Q: What does HSE give for neutral interstitial P in rhombohedral YZrP2 in R-3m, No. 166 (28-site supercell, all Δμ = 0 relative to the elemental phases) (remark: doubtful: it includes the strain energy of another functional's geometry)?
A: The defect formation energy is 3.49 eV.

Task: estimate the HSE result for a neutral Na interstitial in CsRbNa2Se2 in P4mm (24-atom cell, from the pure elements) (remark: doubtful: it includes the strain energy of another functional's geometry).
Answer: defect formation energy 2.22 eV

Task: estimate the HSE result for neutral Zr on the Y site in trigonal Y2ZrZn3 in P-3m1, No. 164 (36-site supercell, all Δμ = 0 relative to the elemental phases) (remark: doubtful: it includes the strain energy of another functional's geometry).
Answer: defect formation energy 0.14 eV

Q: What does PET-OMat-S (machine-learned potential) give for a neutral Nb monovacancy in tetragonal NbZn2Al in P4/mmm, No. 123 (32-site supercell, all Δμ = 0 relative to the elemental phases)?
A: The defect formation energy is 1.64 eV.

Task: estimate the LDA result for a neutral Ga-on-Al antisite (site 5 of 5) in GaAl5P2As4 in P3m1 (48-atom cell, from the pure elements) (remark: doubtful: it includes the strain energy of another functional's geometry).
Answer: defect formation energy 0.43 eV

Task: estimate the GGA-PBEsol result for a neutral Te vacancy (site 1 of 5) in Cd4ZnTe5 in Cm (30-atom cell, from the pure elements).
Answer: defect formation energy 2.54 eV

Task: estimate the HSE result for neutral interstitial Y in monoclinic Y4SbAsSe2 in P2/m, No. 10 (32-site supercell, all Δμ = 0 relative to the elemental phases) (remark: doubtful: it includes the strain energy of another functional's geometry).
Answer: defect formation energy 4.56 eV

Q: What does vdW-DF2 give for a neutral H interstitial in CaCu11Si in P-1 (26-atom cell, from the pure elements) (remark: doubtful: it includes the strain energy of another functional's geometry)?
A: The defect formation energy is 0.51 eV.

Task: estimate the SOGGA result for a neutral interstitial O atom in tetragonal Ti2Pt in I4/mmm, No. 139 (27-site supercell, all Δμ = 0 relative to the elemental phases) (remark: doubtful: it includes the strain energy of another functional's geometry).
Answer: defect formation energy -4.38 eV

Task: estimate the r²SCAN result for a neutral In-on-Fe antisite in TaFe4In in F-43m (24-atom cell, from the pure elements).
Answer: defect formation energy 1.63 eV

Q: What does optB88-vdW give for a neutral Ba monovacancy in tetragonal Ba2Ag6As5 in I4/mmm, No. 139 (26-site supercell, all Δμ = 0 relative to the elemental phases) (remark: doubtful: it includes the strain energy of another functional's geometry)?
A: The defect formation energy is 3.63 eV.

Q: What does PET-MAD-S 1.6 (machine-learned potential) give for a neutral S monovacancy in rhombohedral LaYS2 in R-3m, No. 166 (28-site supercell, all Δμ = 0 relative to the elemental phases)?
A: The defect formation energy is 4.81 eV.

Task: estimate the GGA-PBEsol result for a neutral Ag monovacancy (site 1 of 2) in monoclinic Ag2SiTe3 in P21/c, No. 14 (24-site supercell, all Δμ = 0 relative to the elemental phases).
Answer: defect formation energy 0.54 eV

Task: estimate the MS-PBEl result for neutral S on the Se site (next to 3 Mo) in hexagonal NbMo3S4Se4 in P-6m2, No. 187 (36-site supercell, all Δμ = 0 relative to the elemental phases) (remark: doubtful: it includes the strain energy of another functional's geometry).
Answer: defect formation energy -0.27 eV

Q: What does GGA-PBEsol give for a neutral Au vacancy in SrLaAuSTe2 in Cmcm (36-atom cell, from the pure elements)?
A: The defect formation energy is 0.56 eV.

Task: estimate the r²SCAN result for a neutral P-on-Sb antisite (site 1 of 3) in Ga8PAs4Sb3 in R3m (48-atom cell, from the pure elements).
Answer: defect formation energy -0.72 eV

Q: What does r²SCAN give for a neutral Se monovacancy (site 8 of 8) in monoclinic ordered Cd0.625Zn0.375Se in Cm, No. 8 (32-site supercell, all Δμ = 0 relative to the elemental phases)?
A: The defect formation energy is 3.00 eV.

Q: What does GGA-PBEsol give for neutral Pd on the Ru site in cubic V6RuPd in Pm-3, No. 200 (32-site supercell, all Δμ = 0 relative to the elemental phases)?
A: The defect formation energy is 0.38 eV.

Task: estimate the r²SCAN+D3(BJ)-ATM result for neutral S on the Se site (site 1 of 7) in rhombohedral ordered ZnS0.125Se0.875 in R3m, No. 160 (48-site supercell, all Δμ = 0 relative to the elemental phases).
Answer: defect formation energy -0.35 eV

Q: What does r²SCAN give for a neutral Ga monovacancy (site 2 of 2) in tetragonal NaAgGa2S4 in I-4, No. 82 (32-site supercell, all Δμ = 0 relative to the elemental phases)?
A: The defect formation energy is 5.36 eV.

Q: What does GGA-PBEsol give for a neutral Ga monovacancy in tetragonal Hf2In4Ga in P4/mbm, No. 127 (28-site supercell, all Δμ = 0 relative to the elemental phases)?
A: The defect formation energy is 2.41 eV.

Task: estimate the vdW-DF-C09 result for neutral interstitial Ir in tetragonal Sr2IrPt3Al4 in P-4m2, No. 115 (30-site supercell, all Δμ = 0 relative to the elemental phases) (remark: doubtful: it includes the strain energy of another functional's geometry).
Answer: defect formation energy 1.99 eV

Task: estimate the WC result for neutral Bi on the La site in monoclinic BaLaNiBiO6 in Cm, No. 8 (40-site supercell, all Δμ = 0 relative to the elemental phases) (remark: doubtful: it includes the strain energy of another functional's geometry).
Answer: defect formation energy 5.79 eV

Task: estimate the GGA-PBEsol result for neutral interstitial Ni in tetragonal BaNi4Au8 in I4/mmm, No. 139 (26-site supercell, all Δμ = 0 relative to the elemental phases) (remark: doubtful: it relaxed to a cell whose proportions differ from the given one's by over 8%).
Answer: defect formation energy 2.35 eV